Mo2SnPb3 (space group Fmm2) by DFT-PBEsol → formation energy 0.27 eV/atom
ordered Na1.5Li0.5Se (space group P-4m2) by DFT (LDA) (remark: without LO-TO splitting) → highest zone-center phonon frequency 302 cm-1
Ni5Au (space group P4/mmm) by DFT-r2SCAN → density of states within about 0.2 eV of the Fermi level 1.188 states/eV per atom, spin polarisation near the Fermi level -75.54 %, largest spin moment on one atom 0.794 μB
CaLa2Te3 (space group P-3m1) by DFT (LDA) → formation energy -1.63 eV/atom
Rb2SrPb2Se4 (space group C2/m) by DFT-PBEsol → mean electron effective mass 0.30 m_e
BiHAt2 (space group P6_3/mmc) by rVV10 (remark: without LO-TO splitting) → highest zone-center phonon frequency 723 cm-1
AgSbSe (space group Pnma) by DFT-HSE06 → theoretical smallest direct gap 0.621 eV, hole mass (harmonic mean over directions) 0.171 m_e
Hf2Nb2CN3 (space group Pmmm) by PET-MAD-S 1.6 (machine-learned potential) → shear modulus (Hill average) 121.2 GPa, Young's modulus (Hill average) 310.9 GPa, Poisson's ratio (Hill average) 0.282, longitudinal speed of sound in a polycrystal 6.069 km/s, transverse speed of sound in a polycrystal 3.344 km/s, elastic Debye temperature 492.6 K
K2PdCl4 (potassium palladium(II) chloride) (space group P4/mmm) by DFT (LDA) → formation energy -1.56 eV/atom; vs measured: formation enthalpy -1.6044 eV/atom (single crystal, 298 K)
BAl6Sb6As (space group R3m) by DFT-r2SCAN → density 4.306 g/cm³, mean distance to the nearest neighbour 2.544 Å, lattice constant a 4.231 Å, lattice constant c 73.00 Å, mean distance from the Sb site to its first shell of neighbours 2.607 Å
ordered Zr0.5Ti0.5Si (space group P2_1/m) by MGGAC → density of states within about 0.2 eV of the Fermi level 0.267 states/eV per atom
Zn2Si2PAs3 (space group C2), (001) in-plane biaxial strain of +3% by r2SCAN+D4 → energy relative to the unstrained cell 17.95 meV/atom, mean in-plane stress, positive in tension 4.497 GPa
NaLiCuPS4 (space group I-4) by HSEsol → theoretical band gap 3.14 eV
ordered Cd0.5Zn0.5Te (space group Pmm2) by DFT-r2SCAN → theoretical band gap 1.36 eV
CsRbCdZrO4 (space group I-4) by optB88-vdW → volume 21.3 Å³/atom
Ga2AlP2As (space group P3m1) by DFT-HSE06 → theoretical smallest direct gap 2.432 eV